DFT results

r2SCAN meta-GGA run on orthorhombic TaWMo2Si2Ge6 (Imm2, #44) finished: ΔH_f = -0.1 eV atom⁻¹
DFT (PBEsol) run on tetragonal CaRhFeP2 (I-4m2, #119) finished: ΔH_f = -1.0 eV atom⁻¹
r2SCAN meta-GGA run on AlIn3S4 (C2/m), Cm order with 0% unlike pairs (remark: doubtful: it includes the strain energy of another functional's geometry) finished: ΔH_f = -0.7 eV atom⁻¹
TM run on orthorhombic ZrPt6Ag (Amm2, #38) (remark: doubtful: it includes the strain energy of another functional's geometry) finished: ΔH_f = -0.5 eV atom⁻¹
RPA@r²SCAN run on trigonal TiNb3C2P2 (P3m1, #156) finished: ΔH_f = -1.0 eV atom⁻¹
DFT (PBEsol) run on rhombohedral InSc2Al4N7 (R3m, #160) finished: ΔH_f = -1.3 eV atom⁻¹
r2SCAN meta-GGA run on ZrNiSi3 (P2/m) finished: ΔH_f = -0.6 eV atom⁻¹
DFT (PBEsol) run on monoclinic TaAu6Ni2 (C2/m, #12) finished: ΔH_f = 0.0 eV atom⁻¹
r2SCAN meta-GGA run on tetragonal Pd10AlGaAs2 (I4/mmm, #139) finished: ΔH_f = -0.6 eV atom⁻¹
r2SCAN meta-GGA run on orthorhombic Pt5PdGe3 (Amm2, #38) finished: ΔH_f = -0.4 eV atom⁻¹
RPA@r²SCAN run on hexagonal V5Ta (P-62m, #189) finished: ΔH_f = 0.3 eV atom⁻¹
WC run on TiTa2Ge2 (P4/mbm) (remark: doubtful: it includes the strain energy of another functional's geometry) finished: ΔH_f = -0.5 eV atom⁻¹
BEEF-vdW run on Y5Sc3Sb6As2 (R-3m) (remark: doubtful: it includes the strain energy of another functional's geometry) finished: ΔH_f = -1.1 eV atom⁻¹
r2SCAN meta-GGA run on orthorhombic Ni5Cu2Al7 (Cmmm, #65) (remark: doubtful: it includes the strain energy of another functional's geometry) finished: ΔH_f = -0.6 eV atom⁻¹
DFT (PBEsol) run on inverse perovskite La3InO finished: ΔH_f = -1.5 eV atom⁻¹
PBE+U run on tetragonal Tl2VSiO5 (P4/nmm, #129) finished: ΔH_f = -2.2 eV atom⁻¹
DFT (PBEsol) run on rhombohedral HgMg4Se2Te3 (R3m, #160) finished: ΔH_f = -0.8 eV atom⁻¹
r2SCAN meta-GGA run on monoclinic Fe3PtNi4 (C2/m, #12) (remark: doubtful: it includes the strain energy of another functional's geometry) finished: ΔH_f = -0.1 eV atom⁻¹
LAK run on rhombohedral Sr4N2HBr (R-3m, #166) (remark: doubtful: it includes the strain energy of another functional's geometry) finished: ΔH_f = -1.1 eV atom⁻¹
r2SCAN meta-GGA run on tetragonal BaSrCo2O6 (P4/mmm, #123), started as P4/m finished: ΔH_f = -1.9 eV atom⁻¹
r2SCAN meta-GGA run on monoclinic Pd4AuIn (C2/m, #12) finished: ΔH_f = -0.4 eV atom⁻¹
DFT (PBEsol) run on tetragonal Mg2Hg3S4Se (I-4m2, #119) finished: ΔH_f = -0.6 eV atom⁻¹
DFT-LDA run on tetragonal CrRu2Ni9 (P4/mmm, #123) (remark: doubtful: it includes the strain energy of another functional's geometry) finished: ΔH_f = 0.2 eV atom⁻¹
r²SCAN+rVV10 run on trigonal InSnGaF6 (P3, #143) finished: ΔH_f = -2.5 eV atom⁻¹
BEEF-vdW run on tetragonal CeLuK2F8 (P4/mmm, #123) (remark: doubtful: it includes the strain energy of another functional's geometry) finished: ΔH_f = -3.7 eV atom⁻¹
DFT (PBEsol) run on Hf4AlC2As (P-6m2) finished: ΔH_f = -0.9 eV atom⁻¹
HSE06 hybrid DFT run on cubic TiPt2Al (Fm-3m, #225) finished: ΔH_f = -1.1 eV atom⁻¹
PET-OMAD-S (machine-learned potential) run on orthorhombic Ca4ZnCu5In2 (Amm2, #38) finished: ΔH_f = -0.2 eV atom⁻¹
DFT-LDA run on tetragonal Ag2FeCuP2O8 (P-4, #81) (remark: doubtful: it includes the strain energy of another functional's geometry) finished: ΔH_f = -1.5 eV atom⁻¹
rev-vdW-DF2 run on orthorhombic Cd4S3Se (Pmm2, #25) finished: ΔH_f = -0.5 eV atom⁻¹
rMS-RPBEl run on RbNa2ReO4 (I-4) (remark: doubtful: it includes the strain energy of another functional's geometry) finished: ΔH_f = -1.4 eV atom⁻¹
r2SCAN meta-GGA run on orthorhombic WTiSe4 (Cmmm, #65) finished: ΔH_f = -0.6 eV atom⁻¹